Simulation summary

When orthorhombic Sr2Sc2O5 (strontium scandium oxide) (Ima2) is calculated with the Wannier-Mott model (on r²SCAN's masses and permittivity), the Eb (Wannier-Mott) is 0.402 eV and the exciton radius in the hydrogenic Wannier-Mott model is 4.8 Å.